Calculations on the reaction Hf(NMe2)4 → Hf(NMe2)3* + NMe2* (Hf(NMe2)4 = tetrakis(dimethylamido)hafnium) at a full inhibitor layer of acetic acid (bound by AcOH → C2H3O2* + ½ H2; 7.6 per nm²), less one molecule per cell, on bare Ru(0001) (1.57 nm² cell) with optB88-vdW//r2SCAN+rVV10 (remark: not checked against measurements; a surface atom is drawn up, over an unknown barrier; from a constrained structure, not a true saddle) yield an apparent barrier (transition state vs. separated reactants) of 4.22 eV, an activation barrier from the adsorbed state of 5.01 eV and a change in transition-state energy due to the inhibitor (inhibited − uninhibited, most favorable site on each) of 6.78 eV. With rev-vdW-DF2//r2SCAN+rVV10, we obtain for the reaction O-H* + MoCl5 → O-MoCl4* + HCl at a full inhibitor layer of ethanol (bound by EtOH + OH* → C2H5O* + H2O; 4.7 per nm²), less one molecule per cell, on amorphous Ta2O5 with 4.7 OH per nm² (1.27 nm² cell) (remark: not checked against measurements; a surface atom is drawn up, over an unknown barrier; one patch of a glass that a learned potential made; the slab has a lower form; the top may be a constrained point on the way into the layer) an apparent barrier (transition state vs. separated reactants) of -0.05 eV and a change in transition-state energy due to the inhibitor (inhibited − uninhibited, most favorable site on each) of 1.90 eV. With optB88-vdW//r2SCAN+rVV10, we obtain for the reaction [C4H7O2]* + Mo(CO)6 → [C4H7O2]Mo(CO)5* + CO at a full inhibitor layer of butanoic acid (bound by nPrCOOH + OH* → C4H7O2* + H2O; 4.5 per nm²), less one molecule per cell, on amorphous Al2O3 with 7.2 OH/nm² (in-plane cell area 1.11 nm²) (remark: not checked against measurements; an unconfirmed saddle; one patch of a glass that a learned potential made; the reference layer relaxed to a lower form; the slab has a lower form) an apparent barrier (transition state vs. separated reactants) of 0.51 eV and an activation barrier from the adsorbed state of 1.61 eV. With r2SCAN+rVV10, we obtain for the reaction MoOF4 → MoOF3* + F* at a full inhibitor layer of bis(dimethylamino)dimethylsilane (bound by SiMe2(NMe2)2 + H* → SiC4H12N* + C2H7N; 2.1 per nm²) on amorphous SiO2 with 4.1 OH per nm² (1.45 nm² cell) (remark: not checked against measurements; from a constrained structure, not a true saddle; one patch of a glass that a learned potential made; the slab has a lower form) an apparent barrier (transition state vs. separated reactants) of 0.60 eV, an activation barrier from the adsorbed state of 1.70 eV and a change in transition-state energy due to the inhibitor (inhibited − uninhibited, most favorable site on each) of 0.84 eV. With optB88-vdW//r2SCAN+rVV10, we obtain for the reaction [C5H7O2]* + Mo(C6H6)2 → [C5H7O2]Mo(C6H6)* + C6H6 at a full inhibitor layer of acetylacetone (enol) (bound by Hacac + NH2* → C5H7O2* + NH3; 3.4 per nm²), less one molecule per cell, on amorphous Si3N4 with 4.3 NH2 and 4.3 NH per nm² (1.16 nm² cell) (remark: not checked against measurements; a structure isn't fully relaxed; from a constrained structure, not a true saddle; its edge-sharing tetrahedra may be unusually reactive; one patch of a glass that a learned potential made; the slab has a lower form) an apparent barrier (transition state vs. separated reactants) of 0.29 eV. Calculations on the reaction [C5H7O2]* + HfCp(NMe2)3 → NMe2* + [C5H7O2]Hf(C5H5)(NMe2)2* (HfCp(NMe2)3 = (cyclopentadienyl)tris(dimethylamido)hafnium) at a full inhibitor layer of acetylacetone (enol) (bound by Hacac + OH* → C5H7O2* + H2O; 3.3 per nm²), less one molecule per cell, on amorphous HfO2 with 6.7 OH/nm² (in-plane cell area 1.19 nm²) with rev-vdW-DF2//r2SCAN+rVV10 (remark: not checked against measurements; a higher saddle may lie on the way; from a constrained structure, not a true saddle; one patch of a glass that a learned potential made) yield an apparent barrier (transition state vs. separated reactants) of 2.21 eV and an activation barrier from the adsorbed state of 2.85 eV. Calculations on the reaction AlMe3 → AlMe2* + Me* (AlMe3 = trimethylaluminium) at a full inhibitor layer of acetic acid (bound by AcOH → C2H3O2* + ½ H2; 7.4 per nm²) on clean W(110) (in-plane cell area 1.48 nm²) with rev-vdW-DF2//r2SCAN+rVV10 (remark: not checked against measurements; from a constrained structure, not a true saddle) yield an apparent barrier (transition state vs. separated reactants) of 4.83 eV and an activation barrier from the adsorbed state of 5.90 eV. Calculations on the reaction RuO4 → RuO3* + O* at a full inhibitor layer of ethanethiol (bound by EtSH → C2H5S* + ½ H2; 5.0 per nm²) on bare TiN(100) (1.78 nm² cell) with rev-vdW-DF2//r2SCAN+rVV10 (remark: not checked against measurements; from a constrained structure, not a true saddle; other bonds change too; the inhibitors move aside, over an unknown barrier) yield an apparent barrier (transition state vs. separated reactants) of -3.98 eV and a change in transition-state energy due to the inhibitor (inhibited − uninhibited, most favorable site on each) of 1.64 eV.